First-principles data

When B substituting for C (next to 6 Ta) in ZrTa2C3 (P-3m1) (16.7% B) is calculated with SCAN, the DOS within ~0.4 eV of E$_{F}$ is 0.253 states/eV per atom.